DFT results

r2SCAN+rVV10 predicts that the etch step (*O)2SiF2 + CH3F(g) → (*O)SiF3 + *OCH3 (CH3F breaking the Si-O back bond; once the site has reacted with 1 HF) on amorphous SiO2 with 4.1 F per nm² (at the Si that starts bonded to F at 1.56, F at 1.57, O at 1.60 and O at 1.60 Å, whose 1.60 Å bond breaks, 1.45 nm² cell) (remark: one patch of a glass that a learned potential made; one site of one small amorphous model; the surface is metastable, as it has a lower form; charges from the smooth valence density) has an AIM atomic charge of the reacting Si at the TS geometry of 3.29 e, an AIM atomic charge of the reacting O at the TS geometry of -1.51 e, an AIM atomic charge of the reacting C at the TS geometry of 0.05 e and an AIM atomic charge of the reacting F at the TS geometry of -0.78 e.